Simulation summary

[r²SCAN] beryllium diphosphide (BeP2) [P41212, tetragonal], (001) surface, BeP-terminated, with 2 P beneath, from the bulk band edges: electron affinity χ = 4.0 eV
[HSE] V2TaRbO8 (100) surface [Pnma, orthorhombic], O-terminated, with 2 O beneath, from the bulk band edges: electron affinity χ = 4.5 eV
[r²SCAN] BeCd3S4 (110) surface [I-42m, tetragonal], CdBeS2-terminated, with S beneath, from the bulk band edges: electron affinity χ = 4.3 eV
[HSE] Mo6NaCl13 (001) surface [P-1, triclinic], Na-terminated, with Cl beneath, from the bulk band edges: electron affinity χ = 2.8 eV
[r²SCAN+U] vanadium(II) oxide (VO) [Pmmn, orthorhombic], (010) surface, VO-terminated, with VO beneath, from the bulk band edges: electron affinity χ = -0.1 eV
[r²SCAN] RbSO2F [P21/m], (10-1) surface, ending in S over 2 O, from the bulk band edges: electron affinity χ = 2.1 eV
[r²SCAN] aphthitalite (tripotassium sodium disulfate), (0001) surface, terminated by a half layer of Na, with K beneath, from the bulk band edges: electron affinity χ = -1.6 eV
[r²SCAN] Sn2Be2AsP3 (100) surface [C2, monoclinic], terminated by a half layer of P, with BeSn beneath, from the bulk band edges: electron affinity χ = 4.3 eV